DFT results

With DFT (r2SCAN), we obtain for the (100) surface of NaAg4Ga2 (P42/mnm) a work function of 3.34 eV. Calculations on DyZn$_5$ (P6/mmm) with phonons alone in r2SCAN, at 300 K yield a mean free path of electrons at 300 K in r2SCAN, with any correction for spin-orbit coupling of 8.7 nm and a phonon-limited resistivity at 300 K in r2SCAN, with any correction for spin-orbit coupling of 17.59 μΩ cm. Calculations on Tc$_2$Fe$_3$Al$_3$ (Immm) with DFT (r2SCAN) yield a density of 6.99 g/cm³, an energy above competing phases of 169 meV/atom, a cohesive energy of 4.83 eV/atom and a states at Fermi level of 0.51 per eV per atom. Calculations on orthorhombic TbNi(SO4)(OH)3 (No. 62) with r2SCAN+U (remark: 4f moments left out) yield a largest atomic moment of 1.71 μB, a magnetisation of 0.00 T and a lead of parallel spins over the best other order of -7 meV per magnetic atom. With Boltzmann equation in r2SCAN, with Pt's mass set to 28.1, we obtain for PtSi3P2 (P1) (temperature: 300, grain: 20, mass of: Pt, mass: 28.1) a share of the lattice thermal conductivity that is tunnelling between modes at 300 K by the Boltzmann equation in r2SCAN, with one element's mass changed of 0.21 %, a share of the heat-carrying phonons' scattering that is by four-phonon collisions at 300 K by the Boltzmann equation in r2SCAN, with one element's mass changed of 2.6 %, a free path beyond which half of the heat is carried at 300 K by the Boltzmann equation in r2SCAN, with one element's mass changed of 203.5 nm, a lattice thermal conductivity along a at 300 K by the Boltzmann equation in r2SCAN, with one element's mass changed of 46.98 W/(m K), a lattice thermal conductivity along b at 300 K by the Boltzmann equation in r2SCAN, with one element's mass changed of 51.74 W/(m K) and a lattice thermal conductivity along c at 300 K by the Boltzmann equation in r2SCAN, with one element's mass changed of 47.81 W/(m K). Calculations on LiGe$_3$SbSe$_5$ (R3m) with at 0 K, r2SCAN+rVV10 yield a largest clamped Pockels coefficient r of 47.29 pm/V, a largest clamped n³r of 3961.3 pm/V and a clamped n³r over the permittivity along the field in the best direction of 33.08 pm/V. Calculations on LuCu6In6 (Immm) with DFT (r2SCAN) yield a volume of 17.2 Å³ per atom. Calculations on MoCoSi (Pnma) with r2SCAN, Reuss's bound at 300 K yield a Reuss bulk modulus at 300 K by r2SCAN of 236.7 GPa. Calculations on RuP (P21/c) with DFT (r2SCAN) yield a volume of 13.4 Å³ per atom. Calculations on Sc$_2$SnO$_5$ (Cmc2$_1$) with hybrid DFT (HSE06) yield a lattice thermal conductivity along a at 300 K by the Boltzmann equation in HSE06 of 15.03 W/(m K), a lattice thermal conductivity along b at 300 K by the Boltzmann equation in HSE06 of 12.14 W/(m K), a lattice thermal conductivity along c at 300 K by the Boltzmann equation in HSE06 of 15.59 W/(m K), a free path beyond which half of the heat is carried at 300 K by the Boltzmann equation in HSE06 of 93.4 nm, a mean lattice thermal conductivity with one isotope of each element at 300 K by the Boltzmann equation in HSE06 of 14.37 W/(m K) and a share of the heat-carrying phonons' scattering that is by four-phonon collisions at 300 K by the Boltzmann equation in HSE06 of 4.7 %. With r2SCAN+rVV10, we obtain for the (010) surface of Si2Te (Cmcm) a work function of 4.13 eV. With DFT-PBEsol, we obtain for B2 ScZn (Pm-3m) a shear modulus of 48 GPa and a Young's modulus of 121 GPa. Calculations on the (10-10) surface of TbInO3 (P63cm) with DFT (r2SCAN) yield a surface energy of 1.23 J/m². Calculations on NaInGeSe$_4$ (I$\bar{4}$) with r2SCAN+rVV10 yield an energy of formation of -0.70 eV per atom. With DFT (r2SCAN), we obtain for the (112) surface of NaMgAl3 (I-4m2) a work function of 3.35 eV. With r2SCAN+rVV10, we obtain for GeSb$_2$Se$_4$ (R3m) a shear modulus of 23 GPa and a Young's modulus of 57 GPa. With DFT (r2SCAN), we obtain for the (104) face of SrIr$_2$GaSi (P4/nmm) a surface energy of 1.40 J/m². Calculations on DyAsO4 (I41/amd) with DFT (r2SCAN) yield a lattice thermal conductivity in its best direction at 300 K by the Boltzmann equation in r2SCAN of 12.97 W/(m K). Calculations on HgCdTe$_2$ (R3m) with HSEsol yield an energy of formation of -0.40 eV per atom. With G₀W₀@r2SCAN, before the exciton, we obtain for Sc$_3$BO$_6$ (Cmc2$_1$) a computed band gap by G0W0, before the exciton of 6.42 eV. With r2SCAN+rVV10, we obtain for the (221) surface of YWN2 (P-1) (remark: perhaps lowered by a distortion) a surface energy of 1.53 J/m². With the Boltzmann equation for a metal (r2SCAN, scaled by Ziman's formula, with PBEsol's spin-orbit correction), we obtain for A15 V$_3$Sb a phonon-limited resistivity at 77 K by Ziman's formula in r2SCAN, with any correction for spin-orbit coupling of 12.96 μΩ cm. With r2SCAN+U, we obtain for NaMnGe$_2$O$_6$ (C2/c) a density of 4.56 g/cm³ and an energy above competing phases of 3 meV/atom. Calculations on YScZn (P4/nmm) with r2SCAN+rVV10 yield a width of the hyperbolic range of photon energy of 0.00 eV, a chroma C* of 8, a lightness L* of 77, a redness a* of 0.00, a yellowness b* of 8 and a least plasma energy over polarisations of 1.55 eV. Calculations on the (101) surface of MnFe8 (I4/mmm) with DFT (r2SCAN) yield a work function of 4.08 eV. With DFT (r2SCAN), we obtain for Sc$_6$FeSb$_2$ (P$\bar{6}$2m) a mean screening shift of Sc 2p3/2 of -0.17 eV. With DFT (r2SCAN), we obtain for ZrTi$_7$N$_8$ (Fm$\bar{3}$m) a width of the clear window above the lowest plasmon of 0.00 eV, a width of the hyperbolic range of photon energy of 0.00 eV, a chroma C* of 53, a lightness L* of 88, a redness a* of -5 and a yellowness b* of 53. With r2SCAN+rVV10, we obtain for K2AsTe3 (P21/c) a bulk modulus of 13 GPa. Calculations on Al4SiO8 (P-1) with hybrid DFT (HSE06) yield a computed band gap of 6.65 eV. Experiment gives Al4SiO8 (mullite, Pbam) a band gap of 7.7 eV (single crystal, 2:1-mullite). Calculations on Ac$_3$AlSe$_6$ (Cmc2$_1$) with r2SCAN+rVV10 yield an energy of formation of -2.04 eV per atom. With DFT-PBEsol, we obtain for Sc2ZrCo (Pnma) a computed band gap of 0.00 eV. Calculations on Y4ZnTe3 (Cmmm) with r2SCAN+rVV10 yield a volume of 28.2 Å³ per atom.